DFT results

HSE06 run on baddeleyite-type HfO2, Zr_Hf-Si_Hf, charge +1, spin 1/2, about C1 symmetry, nucleus: Hf with 7 O at 2.02 to 2.27 Å, 2.15 Å from the atom with the most spin (remark: the isotropic part lacks core polarization) finished: smallest-magnitude principal value of the ¹⁷⁷Hf hyperfine tensor = -6.75 MHz, intermediate-magnitude principal value of the ¹⁷⁷Hf hyperfine tensor = -8.46 MHz, largest-magnitude principal value of the ¹⁷⁷Hf hyperfine tensor = -9.16 MHz